Computed values

| Compound | Case | Theory | Remark | Result |
|---|---|---|---|---|
| the reaction CHOH* → COH* + H* on Mo(110) | - | RPBE//rev-vdW-DF2 | - | ETS − EIS, with the adsorbed reactant as initial state 0.05 eV |
| reaction Ir(acac)(CO)2* → Ir(CH3C(O)CC(CH3)O)(CO)2* + H* on Ir(111) precovered with 7.4 Si per nm² | 1.61 nm² cell, acac: acetylacetonate | RPBE//rev-vdW-DF2 | - | ETS − EIS, with the adsorbed reactant as initial state 1.37 eV; TS energy vs. gas-phase reactant 0.96 eV; change in transition-state energy from the clean surface, with both energies relative to the gas 0.39 eV |
| Ru(CH₂CHCCH₂)(ads) → Ru(ads) + CH₂CHCCH₂(ads) on Ru(101̄5) | - | RPBE//rev-vdW-DF2 | - | ETS − EIS, with the adsorbed reactant as initial state 0.93 eV |
| SiCl₂OH* dissociation to SiCl₂* + OH* on Si-terminated MoSi₂(112) (tetragonal phase) | - | optB88-vdW//rev-vdW-DF2 | the same calculation in rev-vdW-DF2 missed its lab check | ETS − EIS, with the adsorbed reactant as initial state 0.05 eV |
| breakup of adsorbed BOC(CF₃)(CHC(CF₃)(O)) into surface-bound hfac and one B adatom on the copper (111) surface | hfac: hexafluoroacetylacetonate | optB88-vdW//rev-vdW-DF2 | the same calculation in rev-vdW-DF2 missed its lab check | ETS − EIS, with the adsorbed reactant as initial state 1.90 eV |
| the reaction Rh(CH3C(O)CHC(CH2)O)(acac)* → Rh(acac)* + CH3C(O)CHC(CH2)O* on Rh(111) precovered with 2.5 I per nm² | 1.57 nm² cell, acac: acetylacetonate | RPBE//rev-vdW-DF2 | DFT didn't follow the whole path | ETS − EIS, with the adsorbed reactant as initial state 1.00 eV; reverse reaction barrier with respect to separately adsorbed products 0.96 eV |
| CH₃NCH(ads) → CH₂NCH(ads) + H(ads) on Si-terminated NiSi₂(111) | - | r2SCAN+rVV10//rev-vdW-DF2 | the same calculation in rev-vdW-DF2 missed its lab check | ETS − EIS, with the adsorbed reactant as initial state 1.09 eV |
| SiI₂OCH(CH₃)₂(a) → SiIOCH(CH₃)₂(a) + I(a) on the Si-terminated (111) face of TiSi₂, Strukturbericht C54 | - | optB88-vdW//rev-vdW-DF2 | the same calculation in rev-vdW-DF2 missed its lab check | ETS − EIS, with the adsorbed reactant as initial state 0.14 eV |
| surface dissociation step CH₂NC* + * → CHNC* + H* on Co/Si-terminated CoSi(100) | - | rev-vdW-DF2 | this method missed its lab check | ETS − EIS, with the adsorbed reactant as initial state 0.45 eV |